[PET-OMAD-S (machine-learned potential)] Ta3V2C5 [C2/m], (100) surface, 8.9 Å film: specific surface energy = 3.51 J m-2
[r2SCAN] W2TaZrC4 [P21/m], (010) facet, film thickness 7.8 Å: mean distance to the closest neighbouring atom = 2.073 angstrom, slab thickness between the outermost nuclei = 6.452 angstrom, shortest interatomic distance d_min = 1.913 angstrom
[revPBE0] CaNa2GeBr6 [R3], Te_Br (site 1 of 2), 1 of 18 replaced: computed largest gap near E_F = 2.359 eV, computed HOMO-LUMO energy gap ΔE_HL = 2.139 eV, net spin magnetisation per cell = 1 μ_B, largest local spin magnetic moment μ_spin = 0.558 μ_B
[GW (G₀W₀@r2SCAN)] LiLa2FeO6 [R-3] (remark: not the ground state): computed largest gap near E_F = 2.483 eV, computed HOMO-LUMO energy gap ΔE_HL = 2.483 eV
[PBEsol] Sn2AuCo3, (10-10)-oriented slab, ≈11-Å-thick layer with the outermost Sn substituted by In, indices in the ordered crystal's lattice basis: vacuum work function = 4.46 eV
[WC] cesium dibromoiodide [R-3m]: directionally averaged hole effective mass (harmonic mean) = 1.585 m_0
[r2SCAN] Al3Ti2Hf4C3 [C2/c], V_C^{0} (site 1 of 2), 24-atom supercell, elemental reference states: defect formation enthalpy ΔH_f = 3.46 eV
[PBEsol] RhNaF6 [Fm-3m]: frequency of the lowest Γ-point optical mode (negative values denote imaginary frequencies) = -27.49 cm-1